{"compound": "trigonal MgF2", "space_group": "#162", "method": "hybrid DFT (HSE06)", "calculated minimum direct band gap [eV]": 9.47, "experiment": "MgF2 (P42/mnm): band gap = 12.2 eV"}
{"compound": "rhombohedral CaGa2Sb2 (10-17) surface", "space_group": "#166", "method": "DFT (r2SCAN)", "surface energy [J/m^2]": 0.6}
{"compound": "Bi6TiF22", "space_group": "P-1", "method": "the Bethe-Salpeter equation (on r²SCAN's bands)", "BSE binding energy of the lowest singlet exciton [eV]": 1.468, "energy spacing from the lowest singlet exciton (S1) to the first nondark one [meV]": 163, "exciton singlet–triplet splitting [meV]": 333.2}
{"compound": "tetragonal ZnGa2SiAs4", "space_group": "#121", "method": "r²SCAN+rVV10", "volumetric mass density [g/cc]": 5.06, "decomposition energy (negative if stable) [meV/atom]": 1, "E_coh [eV/atom]": 3.45}
{"compound": "perovskite SrHfS3", "system": "H_i center", "method": "r²SCAN, against HSE06's band edges", "donor transition level below the conduction band minimum [eV]": 0.17, "acceptor charge transition level referenced to the VBM [eV]": 2.15, "depth of the defect's deepest level from the nearer band edge [eV]": 0.17}
{"compound": "monoclinic Sm2MnScO6 (010) surface", "space_group": "#14", "system": "on: anion", "method": "r²SCAN+U", "H adsorption energy at an anion site [eV]": -0.80}
{"compound": "orthorhombic Ba5NiBi2", "space_group": "#55", "method": "r²SCAN+rVV10", "remark": "the magnetic order is undecided", "maximum atomic magnetic moment μ_max [μB]": 0.12, "magnetisation μ0M [T]": 0.03, "magnitude of the spin polarization at the Fermi level [%]": 52}
{"compound": "cubic Sc2CuAu (110) surface", "space_group": "#225", "method": "DFT (r2SCAN)", "surface energy [J/m^2]": 1.3}
{"compound": "tetragonal MgFe2Ir2 (001) surface", "space_group": "#129", "method": "DFT (r2SCAN)", "work function φ [eV]": 2.9}
{"compound": "Na2SO4", "space_group": "Fddd", "method": "r²SCAN+rVV10", "E_f [eV/atom]": -2.0, "experiment": "Na2SO4 (orthorhombic, Fddd): formation enthalpy = -1387.1 kJ/mol (298 K)"}
{"compound": "CaCu2Si2", "space_group": "I4/mmm", "system": "(112) surface", "method": "DFT (r2SCAN)", "surface energy [J/m^2]": 1.2}
{"compound": "monoclinic Ba2TiO4", "method": "r²SCAN+rVV10", "net spin moment [μ_B/atom]": 0.0}
{"compound": "monoclinic Sr4CaMgAl4N8", "space_group": "#5", "method": "DFT (r2SCAN)", "calculated minimum direct band gap [eV]": 2.59}
{"compound": "monoclinic Ag2Se", "space_group": "#14", "method": "DFT (r2SCAN)", "net spin moment [μ_B/atom]": 0.0}
{"compound": "Ag2ZnSnTe2S2", "space_group": "Fmm2", "system": "(113) surface", "method": "r²SCAN+rVV10", "surface energy [J/m^2]": 0.4}
{"compound": "monoclinic BiTeSe4 (20-1) surface", "space_group": "#10", "method": "optB86b-vdW", "work function φ [eV]": 4.9}
{"compound": "monoclinic Ga2AlTe3", "space_group": "#12", "method": "r²SCAN+rVV10", "cell volume per atom [A^3/atom]": 31}
{"compound": "monoclinic Cs3GeTe3", "space_group": "#15", "method": "hybrid DFT (HSE06)", "calculated band gap Eg [eV]": 1.9}
{"compound": "La11ScZn12Si12", "space_group": "R32", "method": "DFT (r2SCAN)", "remark": "the magnetic order is undecided", "net spin moment [μ_B/atom]": 0.1}
{"compound": "trigonal Hf2AsN2 (01-12) surface", "space_group": "#164", "method": "DFT (r2SCAN)", "surface energy [J/m^2]": 0.8}
{"compound": "monoclinic BiGaF8", "space_group": "#12", "method": "HSE06+D3", "calculated minimum direct band gap [eV]": 3.81, "calculated SOC-corrected band gap [eV]": 3.85, "volumetric mass density [g/cc]": 5.17, "decomposition energy (negative if stable) [meV/atom]": 87}
{"compound": "orthorhombic MgZn2Be3Te6", "space_group": "#33", "method": "r²SCAN+rVV10", "incompressibility [GPa]": 53}
{"compound": "CaOsSi2", "space_group": "Cmcm", "method": "DFT (r2SCAN)", "E_f [eV/atom]": -0.5}
{"compound": "LaReO4(CO3)", "space_group": "P21", "system": "(100) surface", "method": "r²SCAN+rVV10", "IP [eV]": 8.4}